Computed values

Calculations on an O atom (bonded to 2 Ga and 1 Zn; 3.34 Å from the defect) at interstitial H (charge -1; as a hydroxyl; nearest metals Ga at 2.3 Å, Ga at 2.4 Å, Ga at 2.6 Å, Zn at 2.7 Å and Ga at 3.1 Å) in amorphous Ga-Zn oxide (Ga:Zn = 5:1) with r2SCAN meta-GGA (remark: not checked against measurements; a learned potential made the glass; metals trap two of the electrons; without the cell's charged background, about 0.2 eV higher per unit of positive charge; with the core hole its sign may differ) yield an initial-state chemical shift of the O 1s binding energy from its mean in the defect-free film of -0.02 eV and an O 1s binding energy shift without final-state effects, relative to the same atom in the absence of the defect of 0.12 eV.
With r2SCAN meta-GGA, we obtain for an O atom (bonded to 2 In and 2 Zn; 3.76 Å from the defect) at interstitial H (charge +1; as a hydroxyl; nearest metals Zn at 2.4 Å, Zn at 2.4 Å, Zn at 2.5 Å, Zn at 2.6 Å and In at 2.6 Å) in amorphous In-Zn oxide (In:Zn = 1:2) (remark: not checked against measurements; a learned potential made the glass; without the cell's charged background, about 0.2 eV higher per unit of positive charge; with the core hole its sign may differ) an initial-state chemical shift of the O 1s binding energy from its mean in the defect-free film of 0.32 eV and an O 1s binding energy shift without final-state effects, relative to the same atom in the absence of the defect of 0.12 eV.
Calculations on an O atom (bonded to 2 In and 2 Ga; 2.76 Å from the defect) at an O vacancy holding one H (charge +1; as H on metal; the missing O was bonded to 2 In, 1 Ga and 1 Zn; nearest metals Ga at 1.9 Å, Zn at 2.1 Å, In at 2.3 Å, In at 2.7 Å and In at 3.2 Å) in amorphous phase of In-Ga-Zn-O with 3:2:1 cation stoichiometry with r2SCAN meta-GGA (remark: not checked against measurements; a learned potential made the glass; without the cell's charged background, about 0.2 eV higher per unit of positive charge; with the core hole its sign may differ) yield an initial-state chemical shift of the O 1s binding energy from its mean in the defect-free film of 0.53 eV and an O 1s binding energy shift without final-state effects, relative to the same atom in the absence of the defect of 0.14 eV.
Calculations on an O atom (bonded to 1 In and 2 Ga; 2.57 Å from the defect) at interstitial H (charge -1; as a hydroxyl; nearest metals Ga at 2.5 Å, In at 2.6 Å, In at 2.7 Å, Zn at 2.8 Å and In at 2.8 Å) in amorphous In-Ga-Zn oxide (In:Ga:Zn = 3:1:1) with r2SCAN meta-GGA (remark: not checked against measurements; a learned potential made the glass; it may ionize in a larger cell; metals trap two of the electrons, and in HSE06 such forms are almost never as stable as charge +1; without the cell's charged background, about 0.2 eV higher per unit of positive charge; with the core hole its sign may differ) yield an initial-state chemical shift of the O 1s binding energy from its mean in the defect-free film of -0.22 eV and an O 1s binding energy shift without final-state effects, relative to the same atom in the absence of the defect of -0.24 eV.
Calculations on an O atom (bonded to 2 In and 1 Zn; 3.81 Å from the defect) at interstitial H (charge -1; as H on metal; nearest metals In at 2.0 Å, In at 2.0 Å, Ga at 2.6 Å, Zn at 3.2 Å and In at 3.3 Å) in amorphous phase of In-Ga-Zn-O with 2:3:1 cation stoichiometry with r2SCAN meta-GGA (remark: not checked against measurements; a learned potential made the glass; usually not the lowest form at this charge; without the cell's charged background, about 0.2 eV higher per unit of positive charge; with the core hole its sign may differ) yield an initial-state chemical shift of the O 1s binding energy from its mean in the defect-free film of -0.20 eV and an O 1s binding energy shift without final-state effects, relative to the same atom in the absence of the defect of 0.17 eV.
With r2SCAN meta-GGA, we obtain for an O atom (neighbours Ga at 1.84 Å (which has 4 O), Ga at 1.86 Å (4 O), Ga at 1.87 Å (3 O); 2.72 Å from the defect) at interstitial H (charge -1; as H on metal; nearest metals Ga at 1.5 Å, Ga at 2.6 Å, Ga at 2.6 Å, Ga at 2.7 Å and Ga at 3.4 Å) in amorphous Ga2O3 (remark: not checked against measurements; a learned potential made the glass; usually not the lowest form at this charge; without the cell's charged background, about 0.2 eV higher per unit of positive charge; with the core hole its sign may differ) an initial-state chemical shift of the O 1s binding energy from its mean in the defect-free film of -0.04 eV and an O 1s binding energy shift without final-state effects, relative to the same atom in the absence of the defect of -0.40 eV.
Calculations on an O atom (bonded to 1 In and 2 Ga; 3.61 Å from the defect) at an O vacancy (charge 0; the missing O was bonded to 3 Ga; nearest metals Ga at 1.9 Å, Ga at 2.2 Å, Ga at 2.4 Å, Ga at 2.6 Å and Ga at 3.9 Å) in a-In-Ga-O (cation ratio In:Ga = 1:5) with r2SCAN meta-GGA (remark: not checked against measurements; a learned potential made the glass; with the core hole its sign may differ) yield an initial-state chemical shift of the O 1s binding energy from its mean in the defect-free film of 0.02 eV and an O 1s binding energy shift without final-state effects, relative to the same atom in the absence of the defect of 0.18 eV.
With r2SCAN meta-GGA, we obtain for an O atom (bonded to 1 In, 1 Ga and 1 Zn; 3.33 Å from the defect) at an O vacancy holding one H (charge -1; as H on metal; the missing O was bonded to 1 In, 1 Ga and 1 Zn; nearest metals Zn at 2.2 Å, Ga at 2.2 Å, In at 2.5 Å, Ga at 2.8 Å and Zn at 3.1 Å) in amorphous phase of In-Ga-Zn-O with 1:4:1 cation stoichiometry (remark: not checked against measurements; a learned potential made the glass; it may ionize in a larger cell; metals trap two of the electrons, and in HSE06 such forms are almost never as stable as charge +1; without the cell's charged background, about 0.2 eV higher per unit of positive charge; with the core hole its sign may differ) an initial-state chemical shift of the O 1s binding energy from its mean in the defect-free film of -0.52 eV and an O 1s binding energy shift without final-state effects, relative to the same atom in the absence of the defect of -0.25 eV.